LaRhTl2 [Cmcm] was studied in r2SCAN meta-GGA, where its mean atomic volume equals 24.4 Å³/atom. Within r2SCAN meta-GGA, orthorhombic bismuth iridium selenide BiIrSe [Pca2₁] is found to have a Debye-averaged speed of sound of 2.75 km s⁻¹, a maximum speed of sound in any direction of 4.56 km s⁻¹, a minimum acoustic velocity v_min over all propagation directions of 2.30 km s⁻¹, a longitudinal acoustic impedance of the polycrystalline aggregate of 53.8 MRayl and a Cahill minimum thermal conductivity κ_min at 300 K of 0.63 W/mK.